DFT results

Formula & Space group & Case & Functional & Result & measured \\
\hline
CrMnV & Cmmm & 1/1 superlattice & r2SCAN meta-GGA & formation energy per atom 0.1 eV atom⁻¹ & - \\
Pb₂MgCaP₄ & I-4 & 3/3 superlattice & DFT (PBEsol) & m_h* (harmonic average over directions) 0.331 m0 & - \\
ZnMg₃SeSTe₂ & Pmm2 & 1/1 superlattice & DFT (PBEsol) & m_h* (harmonic average over directions) 0.567 m0 & - \\
Pd₂CaGeSi & P4/nmm & - & r2SCAN meta-GGA & density of electronic states g(E) within roughly 0.4 eV on either side of the Fermi level 0.453 states/eV per atom & - \\
nickel(II) telluride & - & free-standing 2D crystal & N12-SX & density of electronic states g(E) within roughly 0.2 eV on either side of the Fermi level 0.594 states/eV per atom & - \\
Mg₂SiAl₂ & P2/m & - & DFT (PBEsol) & ρ_calc 2.436 g/cm³; average nearest-neighbor distance 2.760 angstrom; average nearest-neighbor distance around Si (CN = 12) 2.944 angstrom & - \\
ZnAg₂GeTe₄ & I-4 & - & PET-OMat-S (machine-learned potential) & elastic stiffness constant C44 20.75 GPa; ν (Hill average) 0.332; polycrystalline longitudinal elastic wave velocity v_l 3.250 km/s; transverse elastic wave velocity in the polycrystal 1.630 km/s; elastic Debye temperature θ_D 172.4 K & - \\
WMoB₂O₈ & P-4 & 1/1 superlattice & SevenNet-l3i5 (machine-learned potential) & average volume per atom 16 A^3/atom & - \\
VTaTiZrN₂ & Pmm2 & 1/1 superlattice & PET-OMat-S (machine-learned potential) & bulk modulus B 204 GPa & - \\
dichromium carbide & I4/mcm & - & mBEEF & density of electronic states g(E) within roughly 0.4 eV on either side of the Fermi level 0.801 states/eV per atom & - \\
AuCsSeS & P2/m & 4/4 superlattice & r2SCAN meta-GGA & average volume per atom 31 A^3/atom & - \\
MoPt2 & I4/mmm & - & SG4 & density of electronic states g(E) within roughly 0.4 eV on either side of the Fermi level 0.702 states/eV per atom & - \\
tetragonal IrV & - & - & SOGGA & formation energy per atom -0.5 eV atom⁻¹ & - \\
Zn₂Ir₂VTiMg₂ & Pmn2₁ & 2/2 superlattice & r2SCAN meta-GGA & average volume per atom 15 A^3/atom & - \\
RuNiNb₂ & P4/mmm & 1/1 superlattice & DFT (PBEsol) & average volume per atom 15 A^3/atom & - \\
Li4SiGeTe6 & Pmm2 & 2 + 2 superlattice & PET-OMAD-S+D3(BJ) (machine-learned potential) & average volume per atom 27 A^3/atom & - \\
Cu3FeSe4 & P-43m & - & DFT (PBEsol) & Hill shear modulus 17.70 GPa; Young's modulus (Voigt–Reuss–Hill average) 45.61 GPa; elastic stiffness constant C11 63.24 GPa; elastic stiffness constant C12 22.31 GPa; elastic stiffness constant C44 16.06 GPa; ν (Hill average) 0.289 & - \\
aluminum diboride & P6/mmm & - & OFR2 & formation energy per atom 0.0 eV atom⁻¹ & formation enthalpy -67 kJ/mol (hexagonal) \\
GaInPt₂Si₂ & P2₁/m & 2/2 superlattice & DFT (PBEsol) & density of electronic states g(E) within roughly 0.4 eV on either side of the Fermi level 0.324 states/eV per atom & - \\
GaAlMgSe₄ & P222 & 1/1 superlattice & WC & calculated bandgap 1.3 eV & - \\
LaYMgGa & P4mm & - & TASK & density of electronic states g(E) within roughly 0.4 eV on either side of the Fermi level 0.576 states/eV per atom & - \\
AuAgTi₂ & P2/m & 4/4 superlattice & HISS & net spin moment 0.8 μ_B/atom & - \\
Ca₄Sr₂SeTe₅ & C2/m & - & DFT (PBEsol) & average volume per atom 32 A^3/atom & - \\
KNaNbCl2Br4 & Cm & 1 + 1 superlattice & PBEsol+DMFT & maximum long-time d-shell magnetic moment in the paramagnetic phase 0.946 μB; largest instantaneous d-electron local moment 1.648 μB & - \\